First-principles data

LiZnScN2 (space group P3m1); a learned potential, quasi-harmonic to first order, on a structure that the potential relaxed and DFT didn't; average linear thermal expansion coefficient at 300 K (machine-learning potential): 10.0 ppm/°C; mean α_L (ML potential, 300–1000 K): 12.0 ppm/°C; MLIP-predicted mode-averaged Gruneisen parameter at T = 300 K: 1.58; thermal pressure coefficient αK_T at 300 K (MLIP): 4.74 MPa/K; linear thermal expansion coefficient along the a axis at 300 K from a machine-learning potential: 10.1 ppm/°C; α_b (300 K, MLIP): 10.1 ppm/°C